First-principles data

ScAl5N6 (scandium aluminum nitride) (P-4m2), (110)-plane biaxial strain: +0.8%; PET-MAD-S 1.6 (machine-learned potential); volume 11.1 Å³/atom
ZrTi2SSe5 (Cm); r2SCAN+D3(BJ); volume 22.7 Å³/atom
delta′-NbN (P63/mmc); BEEF-vdW; resistivity times mean free path, ρλ (in the basal plane) 26.88 10⁻¹⁶ Ω m²; resistivity times mean free path, ρλ (along c) 18.75 10⁻¹⁶ Ω m²
ordered PbS1.5Se0.25Te0.25 (R3m); PET-OMat-S (machine-learned potential); elastic constant C44 2.96 GPa; Poisson's ratio (Hill average) 0.386; longitudinal speed of sound in a polycrystal 1.785 km/s; transverse speed of sound in a polycrystal 0.769 km/s; elastic Debye temperature 81.73 K
RhScBr6 (C2); HSE06+D3 (remark: without LO-TO splitting); highest zone-center phonon 279 cm-1
Zn-Zr compound ZnZr3 (Pmm2); rev-vdW-DF2; formation energy -0.04 eV/atom
MoSiGe (P3_212); MACE-MPA-0 (machine-learned potential); lowest optical phonon at the zone centre (negative if imaginary) 127.8 cm⁻¹
V3PtS3Se5 (P3m1), on the lattice of Sn3PtS3Se5; HSE06 hybrid DFT; magnetic moment 0.29 μB/atom
ordered In0.5Al0.25Ga0.25Te0.25Se0.75 (Cm); DFT (PBEsol); bulk modulus 23 GPa
ZnPS3 (R-3); r2SCAN+D3(BJ); formation energy -0.60 eV/atom
Ti-Mn-Fe compound Ti2Mn3Fe (R-3m); RPA@PBEsol (remark: doubtful: it includes the strain energy of another functional's geometry); formation energy -0.21 eV/atom
CrAl (Pm-3m); HSEsol (remark: not the ground state); magnetic moment 1.46 μB/atom